Simulation summary

Ga4SbAs3 (#8) by r2SCAN+D3(BJ)-ATM => enthalpy of mixing ΔH_mix from the P63mc end members GaAs and GaSb 29.73 meV/atom